{"formula": "tetragonal CrNbF6", "sg": "I4/mmm, #139", "xc": "r²SCAN+U", "closest Nb–F contact distance [Å]": 1.91, "closest Cr–F contact distance [Å]": 1.98}
{"formula": "monoclinic AgNiF5", "sg": "C2/c, #15", "xc": "r²SCAN+U", "closest Ni–F contact distance [Å]": 1.93, "closest Ag–F contact distance [Å]": 1.94}
{"formula": "trigonal TaSeS", "sg": "P3m1, #156", "xc": "r²SCAN+rVV10", "closest Ta–S contact distance [Å]": 2.47, "closest Ta–Se contact distance [Å]": 2.59}
{"formula": "monoclinic YPuBr5", "sg": "P2_1/m, #11", "xc": "r²SCAN+rVV10", "closest Y–Br contact distance [Å]": 2.84, "closest Pu–Br contact distance [Å]": 2.99}
{"formula": "orthorhombic PtO2 (platinum dioxide)", "sg": "Cmce, #64", "xc": "r²SCAN+rVV10", "closest Pt–O contact distance [Å]": 2.03}
{"formula": "TlCrTe2", "sg": "P-3m1", "xc": "r²SCAN+rVV10", "closest Cr–Te contact distance [Å]": 2.77, "closest Tl–Te contact distance [Å]": 3.43}
{"formula": "Zr8N7", "sg": "C2/m", "xc": "DFT-r2SCAN", "closest Zr–N contact distance [Å]": 2.23}
{"formula": "monoclinic Mn2CrO5", "sg": "P2/c, #13", "xc": "r²SCAN+U", "closest Mn–O contact distance [Å]": 1.82, "closest Cr–O contact distance [Å]": 1.94}
{"formula": "Ni2Fe3Sn(PO4)6", "sg": "R3", "xc": "DFT-r2SCAN", "closest P–O contact distance [Å]": 1.51, "closest Fe–O contact distance [Å]": 1.90, "closest Sn–O contact distance [Å]": 1.98, "closest Ni–O contact distance [Å]": 2.06}
{"formula": "trigonal Sr3MgTa2O9 (strontium magnesium tantalate)", "sg": "P-3m1, #164", "xc": "DFT-r2SCAN", "closest Ta–O contact distance [Å]": 1.91, "closest Mg–O contact distance [Å]": 2.04, "closest Sr–O contact distance [Å]": 2.82}
{"formula": "cubic ordered Cd0.25Zn0.75S", "sg": "P-43m, #215", "xc": "DFT-r2SCAN", "closest Zn–S contact distance [Å]": 2.35, "closest Cd–S contact distance [Å]": 2.51}
{"formula": "3R-MoTe2", "sg": "R3m", "xc": "r²SCAN+rVV10", "closest Mo–Te contact distance [Å]": 2.72}